First-principles data

compound  symmetry  functional  convex hull distance ΔE_hull [meV atom⁻¹]  cohesive energy [eV atom⁻¹]  mass density [g/cc]
Mg2RhO5B  Pbam  r²SCAN  0.0  5.63  4.64
C10H20O7  P-1  r2SCAN+rVV10  135  4.41  1.57